First-principles data

According to vdW-DF-cx, In2Pt2Sr (space group P2_1/m, #11) has an electronic DOS in a window of about ±0.4 eV centered on the Fermi energy of 0.471 states/eV per atom.

At the r2SCAN meta-GGA level, a neutral rubidium monovacancy (V_Rb) in AgCaRb2F6 (space group P4/mmm, #123) (30-atom cell) shows an electronic DOS in a window of about ±0.4 eV centered on the Fermi energy of 0.232 states/eV per atom.

At the DFT (PBEsol) level, ZnAgCr4S8 (space group I-4m2, #119) shows an electronic DOS in a window of about ±0.4 eV centered on the Fermi energy of 0.356 states/eV per atom, a spin polarization near the Fermi level of 87.76 % and a largest local spin magnetic moment μ_spin of 2.631 μ_B.

At the SG4 level, a neutral Ge-on-Cu antisite (4-fold site) in La2Cu3PtGe4 (space group P-4m2) (30-atom cell) shows an electronic DOS in a window of about ±0.4 eV centered on the Fermi energy of 0.370 states/eV per atom.

At the HISS level, substitutional platinum on the palladium site (Pt_Pd) (9-fold site) in pašavaite (Pb2Pd3Te2) (1 in 12) shows an electronic DOS in a window of about ±0.4 eV centered on the Fermi energy of 0.228 states/eV per atom.

At the optB88-vdW level, Ir2YSi2 (space group Cmme, #67) shows an electronic DOS in a window of about ±0.4 eV centered on the Fermi energy of 0.478 states/eV per atom.

According to DFT-LDA, Sc8AgGa2 (space group C2/m) has an electronic DOS in a window of about ±0.4 eV centered on the Fermi energy of 1.285 states/eV per atom.

According to HSE06 hybrid DFT, substitutional nitrogen on the oxygen site (N_O) (site 1 of 2) in Nb4O5 (space group P4_2/nmc, #137) (2.5% N) has an electronic DOS in a window of about ±0.4 eV centered on the Fermi energy of 0.184 states/eV per atom.

According to HSE06 hybrid DFT, substitutional titanium on the molybdenum site (Ti_Mo) in Ni5Mo (space group F-43m, #216) (1 in 4) has an electronic DOS in a window of about ±0.4 eV centered on the Fermi energy of 0.529 states/eV per atom.

According to r2SCAN meta-GGA, a neutral nickel monovacancy (V_Ni) (site 2 of 3) in Al6Ni3Co2Ru (space group I4mm, #107) (24-atom cell) has an electronic DOS in a window of about ±0.4 eV centered on the Fermi energy of 0.299 states/eV per atom, a spin polarization near the Fermi level of 12.03 %, a net spin magnetic moment per cell of 4.46 μ_B and a largest local spin magnetic moment μ_spin of 1.147 μ_B.

At the DFT (PBEsol) level, Sn2GeTeSe3 (space group Cm, #8) shows an electronic DOS in a window of about ±0.4 eV centered on the Fermi energy of 0.355 states/eV per atom, a Hill-averaged shear modulus GH of 15.71 GPa, an E_Hill of 42.36 GPa, a highest Γ-point phonon frequency of the simulation cell of 189.4 cm⁻¹, a mixing enthalpy with respect to C2/m Sn2GeTe4 and C2/m Sn2GeSe4 of 8.371 meV/atom and an isotropic Poisson ratio (VRH) of 0.348.

At the rMS-RPBEl level, Ga5Ru6Ta (space group Cmmm, #65) shows an electronic DOS in a window of about ±0.4 eV centered on the Fermi energy of 0.638 states/eV per atom.

At the BEEF-vdW level, a neutral As interstitial in AuAsTe (space group P-1) (30-atom cell) shows an electronic DOS in a window of about ±0.4 eV centered on the Fermi energy of 0.359 states/eV per atom.

At the HSE06 hybrid DFT level, V3Ag2S6Te (space group P-62m, #189) shows an electronic DOS in a window of about ±0.4 eV centered on the Fermi energy of 0.312 states/eV per atom.

At the DFT (PBEsol) level, W2Si (space group Fddd, #70) shows an electronic DOS in a window of about ±0.4 eV centered on the Fermi energy of 0.496 states/eV per atom.

At the DFT (PBEsol) level, L12 Ni3Sn (space group Pm-3m) shows an electronic DOS in a window of about ±0.4 eV centered on the Fermi energy of 0.848 states/eV per atom.